Simulation summary

SnP2O7 (tin(IV) pyrophosphate) [P21/c] / a calculation of effective masses (r2SCAN on HSE06's structure, without spin-orbit coupling) / absolute CBM offset between spin channels 0.00 eV / splitting between the lowest and next conduction bands at the conduction band minimum 0.67 eV / minimum splitting between the top two valence bands near the VBM 0.00 eV / effective hole mass m_h* along the direction of smallest mass 3.30 m₀ / m_h* along the heaviest direction 39.87 m₀ / depth of the highest opposite-spin valence state below the valence band maximum 0.00 eV